Calculated properties

Formula  Space group  Functional  Result
trigonal sodium thorium bromide (Na2ThBr6)  P-31m  BEEF-vdW  elastic tensor component C$_{33}$ 13.93 GPa; elastic tensor component C$_{44}$ 2.58 GPa; Poisson's ratio (Voigt–Reuss–Hill average) 0.285
Sr$_2$ZnTe$_2$F$_2$  #115  GGA-PBEsol  elastic tensor component C$_{33}$ 62.31 GPa; elastic tensor component C$_{44}$ 29.56 GPa; Poisson's ratio (Voigt–Reuss–Hill average) 0.276; longitudinal sound velocity v$_l$ (polycrystalline) 3.955 km s⁻¹; polycrystalline transverse sound velocity 2.200 km s⁻¹; elastic Debye temperature θ$_D$ 255.4 K
InAl$_4$N$_5$  #119  HSE06  elastic tensor component C$_{33}$ 269.9 GPa; elastic tensor component C$_{44}$ 150.4 GPa; Poisson's ratio (Voigt–Reuss–Hill average) 0.269; Vickers hardness H$_V$ from an empirical formula 16.21 GPa; longitudinal sound velocity v$_l$ (polycrystalline) 8.884 km s⁻¹; polycrystalline transverse sound velocity 4.993 km s⁻¹
KNaSnF6  P312  HSE06  elastic tensor component C$_{33}$ 23.34 GPa; elastic tensor component C$_{44}$ 11.55 GPa; Poisson's ratio (Voigt–Reuss–Hill average) 0.287; longitudinal sound velocity v$_l$ (polycrystalline) 3.446 km s⁻¹; polycrystalline transverse sound velocity 1.883 km s⁻¹; elastic Debye temperature θ$_D$ 239.3 K
Ir$_3$Pd$_3$Ge$_2$Si  #174  GGA-PBEsol  elastic tensor component C$_{33}$ 252.1 GPa; elastic tensor component C$_{44}$ 74.68 GPa; Poisson's ratio (Voigt–Reuss–Hill average) 0.391; longitudinal sound velocity v$_l$ (polycrystalline) 4.614 km s⁻¹; polycrystalline transverse sound velocity 1.955 km s⁻¹; elastic Debye temperature θ$_D$ 269.3 K
Li$_2$BaMg$_2$Ga$_2$  #166  GGA-PBEsol  elastic tensor component C$_{33}$ 65.72 GPa; elastic tensor component C$_{44}$ 14.11 GPa; Poisson's ratio (Voigt–Reuss–Hill average) 0.265; longitudinal sound velocity v$_l$ (polycrystalline) 4.014 km s⁻¹; polycrystalline transverse sound velocity 2.271 km s⁻¹; elastic Debye temperature θ$_D$ 262.2 K
LuTlS$_2$  #166  GGA-PBEsol  elastic tensor component C$_{33}$ 99.87 GPa; elastic tensor component C$_{44}$ 32.38 GPa; Poisson's ratio (Voigt–Reuss–Hill average) 0.255; longitudinal sound velocity v$_l$ (polycrystalline) 3.529 km s⁻¹; polycrystalline transverse sound velocity 2.024 km s⁻¹; elastic Debye temperature θ$_D$ 232.0 K
Na$_2$ZnSiS$_4$  #82  GGA-PBEsol  elastic tensor component C$_{33}$ 31.02 GPa; elastic tensor component C$_{44}$ 22.45 GPa; Poisson's ratio (Voigt–Reuss–Hill average) 0.383; longitudinal sound velocity v$_l$ (polycrystalline) 4.357 km s⁻¹; polycrystalline transverse sound velocity 1.898 km s⁻¹; elastic Debye temperature θ$_D$ 228.8 K